Computed values

the gas-phase dissociative electron attachment e⁻ + SiEt4 → SiEt3⁻ + C2H5 / CCSD(T)//ωB97X-D3(BJ) (remark: not checked against measurements) / 0 K thermochemical threshold energy: 2.73 eV
loss of cyclopentadienyl from Al(CH3CH(CH2)CH3)2(Cp)* to give Al(CH3CH(CH2)CH3)2* and (Cp)* on the Al termination of Ni2Al3(10-11) / RPBE//rev-vdW-DF2 / apparent activation barrier, referenced to the gas-phase reactant: -0.06 eV
O at the bcc W Σ19 (116)[1-10] symmetric tilt boundary, one solute atom per 0.62 nm² / RPBE (remark: only its sign in r2SCAN was checked against measurements) / solute-induced change in the work of separation per solute atom in the Rice-Wang model, solute staying where cleavage leaves it (negative = embrittling): -1.67 eV
HfO2 [Pca21], In on Hf's site, net spin 0 μB at charge -1 and 1 μB at charge -2 / r²SCAN + one-dimensional multiphonon theory with HSE06 coupling (remark: one charge is never the lowest (negative U); one charge would lose its carrier to a band; from an extrapolated curve; such values missed their lab check badly, and real capture can be far faster) / electron capture cross section by direct multiphonon emission at 300 K for the defect in charge state -1: 4.7e-22 cm²